Simulation summary

With r2SCAN+rVV10, we obtain for LaAlO3 (perovskite) (epitaxial (001) film, 0% in-plane biaxial strain, C2/c symmetry) (remark: not checked against measurements; its symmetry isn't settled) a fractional contribution of oxygen to the valence band edge of 0.96, a La-projected weight of the conduction band edge of 0.87 and an O-projected weight of the conduction band edge of 0.12. Calculations on rutile-structured TiO2 (epitaxial (001) film, -2% in-plane biaxial strain, P42/mnm symmetry) with r2SCAN+rVV10 (remark: not checked against measurements) yield a fractional contribution of oxygen to the valence band edge of 0.99 and a Ti-projected weight of the conduction band edge of 0.97. With r2SCAN+rVV10, we obtain for tin-alloyed rutile TiO2 containing 7 Sn in place of Ti per 8 formula units (one quasi-random cell, stress-free, space group Immm) (remark: not checked against measurements) a fractional contribution of oxygen to the valence band edge of 1, a Sn-projected weight of the conduction band edge of 0.51 and an O-projected weight of the conduction band edge of 0.46. With r2SCAN+rVV10, we obtain for anatase TiO2 with 4 F for O and 1 Ti vacancy in 16 formula units (lowest arrangement found, stress-free, space group C2) (remark: not checked against measurements) a fractional contribution of oxygen to the valence band edge of 0.95 and a Ti-projected weight of the conduction band edge of 0.97. With r2SCAN+rVV10, we obtain for rutile-phase TiO2 containing 1 Be in place of Ti and 1 vacant O site per 8 formula units (space group P1, fully optimized lattice, most stable atomic arrangement found) (remark: not checked against measurements) a fractional contribution of oxygen to the valence band edge of 0.96, a Ti-projected weight of the conduction band edge of 0.94 and an O-projected weight of the conduction band edge of 0.06. Calculations on the Sr4Ti3O10 member of the Ruddlesden-Popper homologous series ((001) film clamped to the lattice of SrMoO3, space group Aea2) with r2SCAN+rVV10 (remark: not checked against measurements; its symmetry isn't settled) yield a fractional contribution of oxygen to the valence band edge of 0.99, a Ti-projected weight of the conduction band edge of 0.91 and an O-projected weight of the conduction band edge of 0.05. Calculations on a perovskite cell of 4 SrTiO3 units with 1 of its strontium atoms replaced by barium ((110) film clamped to the lattice of SrRuO3, space group Pm) with r2SCAN+rVV10 (remark: not checked against measurements; functionals give different space groups; for one orientation of the dopants) yield a fractional contribution of oxygen to the valence band edge of 0.99 and a Ti-projected weight of the conduction band edge of 0.93. Calculations on Sr/F co-substituted rutile TiO2 (1 Ti-site Sr and 2 O-site F per 16 f.u.) (space group P1, fully optimized lattice, most stable atomic arrangement found) with r2SCAN+rVV10 (remark: not checked against measurements; the rutile cell can't hold a distortion that may lower it) yield a fractional contribution of oxygen to the valence band edge of 0.97 and a Ti-projected weight of the conduction band edge of 0.97. Calculations on rutile-structured TiO2 ((111) epilayer at 25% of the pseudomorphic strain on RhO2, SG C2/m) with r2SCAN+rVV10 (remark: not checked against measurements; its symmetry isn't settled) yield a fractional contribution of oxygen to the valence band edge of 0.97 and a Ti-projected weight of the conduction band edge of 0.97. Calculations on anatase-phase TiO2 with 2 Al substituted for Ti and 1 O atom removed in a cell of 8 formula units (space group P-1, lowest-energy configuration sampled, fully relaxed at zero pressure) with r2SCAN+rVV10 (remark: not checked against measurements; the anatase cell is partly reconstructed; a lower form of the anatase cell exists) yield a fractional contribution of oxygen to the valence band edge of 0.95 and a Ti-projected weight of the conduction band edge of 0.97. Calculations on perovskite-phase SrTiO3 with 2 aluminum substituted for titanium and 1 oxygen vacancy for every 4 formula units (space group P4/mmm, lowest-energy configuration sampled, fully relaxed at zero pressure) with r2SCAN+rVV10 (remark: not checked against measurements) yield a fractional contribution of oxygen to the valence band edge of 0.99, a Ti-projected weight of the conduction band edge of 0.87 and an O-projected weight of the conduction band edge of 0.11. Calculations on KNbO3 (perovskite) (epitaxial (001) film, -2% in-plane biaxial strain, P4mm symmetry) with r2SCAN+rVV10 (remark: not checked against measurements) yield a fractional contribution of oxygen to the valence band edge of 1 and a Nb-projected weight of the conduction band edge of 0.95. Calculations on the anatase polymorph of GeO2 (I41/amd phase, no external stress) with r2SCAN+rVV10 (remark: not checked against measurements) yield a fractional contribution of oxygen to the valence band edge of 0.98, a Ge-projected weight of the conduction band edge of 0.61 and an O-projected weight of the conduction band edge of 0.39. Calculations on the Sr5Ti4O13 member of the Ruddlesden-Popper homologous series ((001) film at -3% biaxial strain, space group Ccce) with r2SCAN+rVV10 (remark: not checked against measurements) yield a fractional contribution of oxygen to the valence band edge of 0.95 and a Ti-projected weight of the conduction band edge of 0.95. Calculations on an anatase TiO2 supercell of 8 formula units with 1 Mg and 2 Ta substituting for Ti (most stable of the configurations tested, unstressed, monoclinic Cm) with r2SCAN+rVV10 (remark: not checked against measurements) yield a fractional contribution of oxygen to the valence band edge of 0.97, a Ti-projected weight of the conduction band edge of 0.90 and a Ta-projected weight of the conduction band edge of 0.07.